Computed values

Within r²SCAN+U, Bi2FeHfO6 (P21/c) is found to have a field gradient Vzz (Bi) of 11.2 ×10²¹ V/m², a field gradient's asymmetry (Bi) of 0.95, a quadrupole coupling size (Bi) of 114 MHz, a highest NQR line (Bi) of 17.5 MHz, a field gradient Vzz (Fe) of 15.8 ×10²¹ V/m² and a field gradient's asymmetry (Fe) of 0.41.